DFT results

Q: What does optB88-vdW give for Ta substituting for Nb in ScNbAs (P4/nmm) (1 in 8)?
A: The DOS near E_F (about ±0.4 eV) is 0.663 states/eV per atom.

Task: estimate the r2SCAN result for Cr2FeGaN (P4/mmm).
Answer: DOS near E_F (about ±0.4 eV) 0.706 states/eV per atom, electron spin polarization in an energy window around E_F -4.54 % and largest local magnetic moment (spin contribution) 2.432 Bohr magnetons

Task: estimate the rVV10 result for the Ta_Mo^0 defect (site 2 of 2) in trigonal Mo2Ta2S3Se5 (P3m1) (36-atom cell).
Answer: DOS near E_F (about ±0.4 eV) 0.502 states/eV per atom

Task: estimate the HSE03 result for monoclinic PdBa4SeI2 (P2/m).
Answer: DOS near E_F (about ±0.4 eV) 0.643 states/eV per atom